Simulation summary

crystal  system  method  remark  result
amorphous In2O3  O atom (bonded to 4 In at 2.11 to 2.24 Å), defect-free, quenched sample 2  LAK on r²SCAN geometries  such values missed their lab check; a learned potential made the glass  ¹⁷O C_Q 2.28 MHz
Wulff-shaped particle of tetragonal (P42/nmc) ZrO2  with water at a chemical potential of -1.0 eV from a free molecule's energy at 0 K, from bulk and surface energies alone  one-shot HSE06 on r²SCAN+rVV10 orbitals and geometries  the same calculation in r2SCAN+rVV10 missed its lab check; rough under about 2 nm  equivalent sphere diameter below which it is more stable than the monoclinic (P21/c) phase (at that phase's density) 0.51 nm